At the PBEsol (partly with r²SCAN force constants) + T-matrix and Boltzmann transport level, Mg on Si's site in 4H-SiC (P63mc) (4H polytype, quasi-cubic (k) Si site, charge -2, no free-carrier scattering, 1e20 defects/cm³) (remark: the same calculation in r2SCAN missed its lab check on dopants that give free carriers; the defect's scattering is probably a little low) shows a lattice thermal conductivity at 300 K (perpendicular to c) of 304 W/(m K) and a lattice thermal conductivity at 300 K (along c) of 263 W/(m K).